Calculated properties

At the scalar-relativistic ωB97M-V level, a two-atom system of uncharged Kr and Bi in free space (lowest-energy electronic solution found, head-on encounter, energy as E_CM) (remark: not checked against measurements) shows a distance of closest approach r_0 at E = 300 eV of 0.985 Å, a distance of closest approach r_0 at E = 1000 eV of 0.727 Å and a distance of closest approach r_0 at E = 3000 eV of 0.526 Å.